DFT results

* In$_{2}$Li$_{2}$SiSe$_{6}$ (space group Cc, no. 9): r²SCAN+rVV10 distance between the nearest silicon and selenium atoms 2.25 Å, distance between the nearest indium and selenium atoms 2.60 Å, distance between the nearest lithium and selenium atoms 2.62 Å
* IrNb$_{4}$Ti$_{4}$ (space group I4/mmm, no. 139): r2SCAN maximum ρλ over the transport axes 15.8 ×10⁻¹⁶ Ω m²